| Compound | Space group | Method | Result |
|---|---|---|---|
| BiCoPtO6 | P-31c | r²SCAN+U | interband imaginary permittivity ε″ at 0.5 eV 23; interband imaginary permittivity ε″ at 0.75 eV 23; interband imaginary permittivity ε″ at 1 eV 18; interband imaginary permittivity ε″ at 1.25 eV 11; interband imaginary permittivity ε″ at 1.5 eV 7.7; interband imaginary permittivity ε″ at 2 eV 2.7 |
| LaGdCu2O2Te2 | P4mm | DFT-r2SCAN | minimum Gd–O interatomic distance 2.31 Å; minimum La–O interatomic distance 2.39 Å; minimum Cu–Te interatomic distance 2.64 Å |
| Cs2CeSnSe4 | P2/m | r²SCAN+rVV10 | hull distance 72 meV per atom; cohesive energy per atom 3.94 eV per atom; mass per unit volume 5.20 g/cm^3; ΔHf (incl. SOC) -1.421 eV per atom |
| Ga2Te5 | C2/m | r²SCAN+rVV10 | stiffness coefficient c46 -2.8 GPa |